First-principles data

[rev-vdW-DF2] RhCl(CO)2* → RhCl(CO)* + CO* on the (110) face of RhAl, Al/Rh-terminated, with 11.9 H nm⁻² preadsorbed, A = 1.01 nm² (remark: this method missed its lab check on clean surfaces' barriers; the saddle has no imaginary mode on a rigid slab): activation barrier from the adsorbed reactant = 0.95 eV, energy of the transition state relative to the gas-phase reactant = -2.06 eV, energy of the transition state less that on the clean surface, both relative to the gas = 1.09 eV
[r²SCAN] Ta2N [P-3m1], freestanding 0.49-nm-thick (0001)-oriented thin film, 3-atomic-layer slab, Ta-terminated on both sides, unrelaxed spacing of 1.26 Å to the subsurface N layer: relaxed interlayer spacing (layers 1 and 2 from the top) = 1.177 Å, relaxed interlayer spacing (layers 2 and 3 from the top) = 1.177 Å
[transition-state theory on RPBE with r2SCAN+rVV10's prefactor] single Ni atom adsorbed on Cu(110) at a biaxial strain of −3% (remark: not checked against measurements): rate per path of hopping in the second easiest direction (25 °C) = 5.5e-12 s⁻¹, rate per path of hopping in the second easiest direction (100 °C) = 3.7e-07 s⁻¹, rate per path of hopping in the second easiest direction (250 °C) = 0.12 s⁻¹, rate per path of hopping in the second easiest direction (400 °C) = 130 s⁻¹
[B3LYP-D4/C-PCM] Si–Ge bond cleavage in SiH2(GeH3)-GeH3 (a cluster model of SiGe) by HF in aqueous solution, no extra explicit H2O, [etchant] = 1 M, direct route, no adduct (remark: this method missed its lab check; ωB97M-V's barriers for Ge and SiGe are far above those from measured etch rates): Gibbs energy rise at 25 °C (between the two points that set ωB97M-V's barrier) = 180.4 kJ/mol